Simulation summary

compound & case & method & remark & result \\
\hline
amorphous 3:1:1 indium-gallium-zinc oxide & O atom (neighbours Ga at 1.84 Å (which has 4 O), Zn at 2.04 Å (5 O), Zn at 2.17 Å (4 O), In at 2.22 Å (4 O); 2.71 Å from the defect) at an O vacancy (charge 0; the missing O was bonded to 2 In and 2 Zn; nearest metals In at 1.6 Å, In at 1.8 Å, Zn at 2.3 Å, Zn at 2.5 Å and Zn at 3.2 Å), 1 eV broadening, energy scale calibrated to ZnO's measured peak & r²SCAN with half a core hole & not checked against measurements; a learned potential made the glass; includes a lasting rearrangement of the glass & X-ray absorption cross-section σ at O K-edge peak 1 of 3 1.12 Mb; absolute height of the 2nd of 3 peaks in the oxygen K-edge absorption spectrum 0.92 Mb; O K-edge XAS peak height (absolute cross section, 3rd of 3 peaks) 0.72 Mb \\
NH-decorated O vacancy near the interface of monoclinic HfO$_2$(001) on an amorphous SiO$_2$ layer & 0.7 Å into the monoclinic HfO2 from interface 1 & HISS & one site in one model; not checked against measurements & binding energy (positive if bound) relative to a free NH radical, charge +2 before and after 1.95 eV; binding energy (positive if bound) relative to a free NH radical, charge +1 before and after 3.72 eV; binding energy (positive if bound) relative to a free NH radical, charge 0 before and after 6.14 eV; binding energy (positive if bound) relative to a free NH radical (Fermi level at mid-gap of monoclinic HfO2) 3.04 eV \\